When Lu on Hf's site next to Ta on Hf's site in monoclinic HfO2 (P21/c) (charge -1, spin 1/2, about C1 symmetry, nucleus: Hf with 7 O at 2.01 to 2.27 Å, 3.39 Å from the atom with the most spin) is calculated with r2SCAN on HSE06 geometries, the net spin on the atom (in its Voronoi cell) is 0.013 electrons.